Computed values

When the proton-transfer transition state of the gas-phase ligand exchange MoBr$_{4}$ + CH$_{3}$CH(CH$_{3}$)OH → Mo(CH$_{3}$CH(CH$_{3}$)O)Br$_{3}$ + HBr (triplet PES) is calculated with ωB97X-D3(BJ), the r(H–Br) for the bond being formed is 1.56 Å and the H–Br Mayer bond order (forming bond) is 0.69.
When the TaBr$_{3}$I$_{2}$ + HI → TaBr$_{2}$I$_{3}$ + HBr TS (protolysis, gas phase) (on the singlet potential energy surface) is calculated with ωB97X-D3(BJ), the r(H–Br) for the bond being formed is 1.73 Å and the H–Br Mayer bond order (forming bond) is 0.39.
When the reactant adduct in the vapor-phase protolysis step SiBr$_{3}$OH + H$_{2}$O → SiBr$_{2}$(OH)$_{2}$ + HBr (singlet state) is calculated with ωB97X-D3(BJ), the H–Br distance (bond formed in the reaction) is 3.21 Å and the H-Br Mayer bond order (bond formed by the reaction) is 0.00.